* Ce3GeO8 [I-42m, tetragonal]: DFT-r2SCAN net magnetic moment μ 0.0 μB per atom
* O3TiTl2 [Pnma, orthorhombic]: r2SCAN+U Debye velocity vD 1.59 km/s, maximum sound velocity over all directions 2.78 km/s, minimum sound velocity over all directions 1.17 km/s, characteristic acoustic impedance of the polycrystalline material 18.0 MRayl, κ_min (Cahill, 300 K) 0.40 W/(m·K)
* NdPrSb [I4/mmm, tetragonal]: DFT-r2SCAN energy width of the hyperbolic regime 0.00 eV, chroma 3, L* 70.5, a* value -3, b* 0.0, minimum plasma frequency over polarization directions 2.02 eV
* Ni2O4Ti [Cmmm, orthorhombic]: DFT-r2SCAN volume per atom 10 Å³/atom